{"compound": "Ga2 N3 Ti5", "space_group": "No. 166", "system": "Hf atom occupying a Ti lattice site (site 1 of 3), 20% Hf substitution", "method": "r²SCAN", "cell parameter a [angstrom]": 3.045, "lattice constant c [angstrom]": 47.57, "average distance from the dopant site to its 6 nearest neighbors [angstrom]": 2.218, "relative change in volume per atom [%]": 4.355}
{"compound": "Co6 Ga5 Hf1", "space_group": "No. 65", "system": "(010) surface, 18.3 Å thin film", "method": "PBEsol", "surface energy per unit area [J/m^2]": 1.69}
{"compound": "Ca2 Ge4 Pt3 Ta1", "space_group": "No. 21", "system": "Al atom occupying a Ge lattice site (site 3 of 3), substitution level 1/12", "method": "PBEsol", "substitution energy [eV]": 0.73}
{"compound": "Co1 Ni3 Pt2", "space_group": "No. 156", "method": "HSE06", "remark": "doubtful: it includes the strain energy of another functional's geometry", "ΔE_f [eV/atom]": -0.23}
{"compound": "As3 N1 O2 Si4", "space_group": "No. 1", "method": "HSE06", "ΔE_f [eV/atom]": -0.89}
{"compound": "La2 O6 Sn1 Sr1", "space_group": "No. 146", "system": "Ce atom occupying a La lattice site (site 2 of 2), substitution level 1/8", "method": "PBEsol", "cell parameter a [angstrom]": 5.980, "lattice constant c [angstrom]": 15.04, "average distance from the dopant site to its 6 nearest neighbors [angstrom]": 2.406, "relative change in volume per atom [%]": -0.116}
{"compound": "Co1 Si1 Ta4", "space_group": "No. 97", "method": "MGGAC", "density of electronic states g(E) within roughly 0.4 eV on either side of the Fermi level [states/eV per atom]": 0.789}
{"compound": "Hf2 Pb1 Pt1", "space_group": "No. 123", "method": "PET-OMat-S (machine-learned potential)", "Voigt–Reuss–Hill shear modulus [GPa]": 25.54, "E_VRH [GPa]": 71.60, "ΔE_mix vs. Pm3̄m Hf₃Pb and Pm3̄m Pt₃Pb [meV/atom]": -318.3, "VRH Poisson's ratio": 0.402, "polycrystalline longitudinal sound velocity [km s⁻¹]": 3.167, "speed of sound (shear waves, polycrystal) [km s⁻¹]": 1.284}
{"compound": "Ag3 Al2 Sc1", "space_group": "No. 194", "system": "neutral C at an interstitial site, 36-atom cell, chemical potentials of the pure elements", "method": "OFR2", "remark": "doubtful: it includes the strain energy of another functional's geometry", "formation energy [eV]": 0.40}
{"compound": "Ga2AlBAs4", "space_group": "P-42m", "system": "neutral B-on-As antisite, 64-atom cell, from the pure elements", "method": "PBEsol+D3", "remark": "doubtful: it includes the strain energy of another functional's geometry", "formation energy [eV]": 2.48}
{"compound": "ZrCoSi3", "space_group": "Cmmm", "method": "SG4", "density of electronic states g(E) within roughly 0.4 eV on either side of the Fermi level [states/eV per atom]": 0.329}
{"compound": "In2Ge2O7", "space_group": "Fd-3m", "system": "Ca substituting for In, 1 in 8", "method": "r²SCAN", "total spin moment m_s of the cell [μB]": 1, "largest local spin magnetic moment μ_spin [μB]": 0.076}
{"compound": "Cu1 La1 O1 S1", "space_group": "No. 160", "method": "TASK", "optical absorption threshold at 10 per micron [eV]": 3.582, "reflectance (589 nm) [%]": 14.49, "refractive index n (λ = 589 nm)": 2.229, "imaginary refractive index (589 nm)": 0.000, "refractive index n (λ = 193 nm)": 2.301, "imaginary refractive index (193 nm)": 1.030}
{"compound": "Co4 Fe1", "space_group": "No. 87", "system": "(101) surface, 7.6 Å thin film", "method": "r²SCAN", "surface energy per unit area [J/m^2]": 2.87}
{"compound": "Mg6Ir2Ag", "space_group": "P-3m1", "system": "(11-20) surface, 9.1 Å film", "method": "LDA", "density of electronic states g(E) within roughly 0.2 eV on either side of the Fermi level [states/eV per atom]": 0.473}
{"compound": "As1 N2 O2 Sb1", "space_group": "No. 1", "method": "LDA", "remark": "doubtful: it relaxed to a cell whose proportions differ from the given one's by over 8%", "reciprocal of the direction-averaged inverse hole effective mass [m₀]": 1.924}
{"compound": "Fe2 O5 Ti1", "space_group": "No. 15", "method": "r2SCAN+rVV10", "largest local spin magnetic moment μ_spin [μB]": 3.853}
{"compound": "O2 Si1", "space_group": "No. 15", "system": "vanadium atom occupying a Si lattice site (site 1 of 2), 4.17% V substitution", "experiment": "undoped O2 Si1 (amorphous, fused silica): band gap 9.0 eV (298 K)", "method": "HSE06", "calculated largest energy gap near the Fermi level [eV]": 3.002, "calculated energy gap between occupied and unoccupied states [eV]": 3.002, "total spin moment m_s of the cell [μB]": 1, "largest local spin magnetic moment μ_spin [μB]": 0.784}
{"compound": "Ga2 In1 Sn1", "space_group": "No. 129", "system": "neutral Sn vacancy, supercell size: 32 atoms", "method": "HSE06", "remark": "doubtful", "density of electronic states g(E) within roughly 0.4 eV on either side of the Fermi level [states/eV per atom]": 0.459}
{"compound": "wolframite-type MgWO₄", "space_group": "No. 13", "system": "Y atom occupying a Mg lattice site, substitution level 1/4", "method": "r²SCAN", "total spin moment m_s of the cell [μB]": 1}
{"compound": "Bi6 Ga5 In1", "space_group": "No. 12", "method": "r²SCAN", "remark": "doubtful", "density of electronic states g(E) within roughly 0.4 eV on either side of the Fermi level [states/eV per atom]": 0.444}
{"compound": "Pb3CdS2Se2", "space_group": "R-3m", "system": "(11-20) surface, 4.2 Å film", "method": "HISS+SOC", "electron affinity χ [eV]": 3.17}
{"compound": "Cr2 N5 Ti3", "space_group": "No. 71", "system": "(001) surface, 7.3 Å thin film", "method": "PBEsol+DMFT", "largest local d moment surviving at long times in the paramagnet [μB]": 2.309, "max. d-shell μ_inst [μB]": 2.718}
{"compound": "Fe1 Pd3", "space_group": "No. 139", "system": "(100) surface, 3.8 Å thin film", "method": "r2SCAN+SOC", "E_vac − E_F [eV]": 4.66}
{"compound": "Ag5 Ca4 Mg1", "space_group": "No. 123", "system": "In atom occupying a Mg lattice site, substitution level 1/4", "method": "r²SCAN", "density of electronic states g(E) within roughly 0.4 eV on either side of the Fermi level [states/eV per atom]": 0.529}
{"compound": "Ba2 Pd1 Se1", "space_group": "No. 166", "system": "(112̄0) surface, 9.1 Å thin film", "method": "HSE06", "average distance from each atom to its closest neighbor [angstrom]": 3.114, "film thickness measured between the outermost atomic centers [angstrom]": 6.837, "shortest interatomic distance [angstrom]": 3.084}
{"compound": "Ge4 Y5", "space_group": "No. 12", "method": "MACE-MPA-0 (machine-learned potential)", "θ_D^el [K]": 334.4}
{"compound": "As3 Bi1 La6 Te2", "space_group": "No. 2", "system": "Lu atom occupying a La lattice site (next to 3 As, 2 Bi and 1 Te), substitution level 1/18", "method": "HISS", "density of electronic states g(E) within roughly 0.4 eV on either side of the Fermi level [states/eV per atom]": 0.300}
{"compound": "Br3 Cl1 Mg1 Rb2", "space_group": "No. 71", "method": "PET-OMAD-S (machine-learned potential)", "incompressibility [GPa]": 19}
{"compound": "Sb1 Sc2 Se1", "space_group": "No. 187", "system": "As atom occupying a Sb lattice site, substitution level 1/12", "method": "HSE06", "substitution energy [eV]": -0.93}
{"compound": "AlAsO4", "space_group": "Cmmm", "system": "(100) surface, 6.0 Å film", "method": "HSE12", "calculated minimum vertical band gap [eV]": 1.369}
{"compound": "Ge1 Pt2 Si1 Zr2", "space_group": "No. 160", "method": "r²SCAN", "incompressibility [GPa]": 161}